WC predicts that YAgSe2 in R-3m (on the lattice of ScAgSe2) has a mean electron mass of 0.67 m_e. DFT (LDA) predicts that Cl6Mo in No. 162 (under 1 GPa pressure) has a mean electron mass of 0.85 m_e. optB86b-vdW predicts that BI3 in No. 176 (under 4 GPa pressure) has a mean electron mass of 0.84 m_e. DFT-r2SCAN predicts that KS2Sc in No. 5 (remark: doubtful) has a mean electron mass of 2.80 m_e. DFT-PBEsol predicts that IrSbSe in No. 14 (remark: doubtful: the gap is so narrow that the bands may be inverted) has a mean electron mass of 0.60 m_e. v2-sregTM predicts that cubic perovskite NaNbO3 (under 2 GPa pressure) (remark: doubtful) has a mean electron mass of 0.40 m_e. HSE06+D3 predicts that CO2 in No. 60 (under 2 GPa pressure) has a mean electron mass of 0.71 m_e. r2SCAN+rVV10 predicts that C7H8S in No. 4 (under 6 GPa pressure) has a mean electron mass of 1.56 m_e. HLE17 predicts that Al5As7Ga3P in No. 6 has a mean electron mass of 0.13 m_e. DFT-r2SCAN predicts that Ca5B3O9F in Cm (+4.5% shear strain between [100] and [010]) has a mean electron mass of 0.58 m_e. DFT (LDA) predicts that Mg4Se5Sn4Te3 in No. 35 has a mean electron mass of 0.28 m_e. DFT-r2SCAN predicts that Ba4O5Pb in No. 87 (remark: doubtful) has a mean electron mass of 0.60 m_e. r2SCAN+D3(BJ) gives C8H8OS2 in No. 2 (under biaxial strain of +0.5% in the (001) plane) a mean electron mass of 4.63 m_e. vdW-DF-cx predicts that ClF5Rb3Rh in No. 8 (remark: doubtful) has a mean electron mass of 3.38 m_e. When In2CdS4 (Fd-3m) is measured, the electron mass is 0.17 m_e (Faraday effect). revTPSS gives In2CdS4 in Fd-3m a mean electron mass of 0.12 m_e. DFT-HSE06 gives EuLiTeF in P4/nmm a mean electron mass of 0.37 m_e. Measurements on unstrained InS (orthorhombic, Pnnm) find an electron mass of 0.4 m_e. DFT-r2SCAN predicts that InS in No. 58 ([010], [001] shear strain component = +4.5%) has a mean electron mass of 0.37 m_e. HSE06+D3(BJ) gives C8H12P4 in No. 2 (under 3 GPa pressure) (remark: doubtful) a mean electron mass of 1.34 m_e. DFT-PBEsol predicts that Zn2Si2As3Sb in C2 has a mean electron mass of 0.08 m_e. GAM predicts that Ba2BrKO6 in No. 148 has a mean electron mass of 0.70 m_e. DFT-r2SCAN predicts that Be7CdS5Se3 in No. 156 (remark: doubtful) has a mean electron mass of 0.54 m_e. r2SCAN+rVV10 gives C2H4O2SSe in No. 7 a mean electron mass of 1.14 m_e. DFT-PBEsol gives Mg2Pb3S5 in No. 139 a mean electron mass of 0.19 m_e. DFT-r2SCAN gives BiMoN3 in No. 40 (uniaxial [100] strain of +1%) a mean electron mass of 0.41 m_e.